Simulation summary

Within r2SCAN meta-GGA, Zr diffusion along the [1-100] symmetric tilt boundary with a (11-21) boundary plane in hcp Ru (remark: this method missed its lab check) is found to have an activation energy including any defect formation (along [1-100]) of 3.19 eV, an activation energy including any defect formation (along [11-2-6]) of 3.20 eV, an activation energy in the easiest direction minus the bulk's of -1.56 eV and an activation energy in the easiest direction minus the bulk's, plus the segregation energy of -2.10 eV. Within RPBE, Pt diffusion in fcc Ir (bulk) (remark: the same calculation in r2SCAN missed its lab check) is found to have an activation energy including any defect formation of 3.91 eV. Ge diffusion along the Σ3 (111)[1-10] symmetric tilt grain boundary in fcc Cu was studied in DFT (PBEsol) (remark: the same calculation in r2SCAN missed its lab check), where its activation energy including any defect formation (along [1-10]) equals 1.88 eV, its activation energy including any defect formation (along [11-2]) equals 1.88 eV, its activation energy in the easiest direction minus the bulk's equals 0.01 eV and its activation energy in the easiest direction minus the bulk's, plus the segregation energy equals -0.01 eV.